DFT results

SevenNet-0 (machine-learned potential) gives CoGe$_4$La$_2$Pt (Amm2) a volume per atom of 20.5 A^3/atom.
DFT (r2SCAN) predicts that AsBaCu (I4$_1$md) has a volume per atom of 24.9 A^3/atom.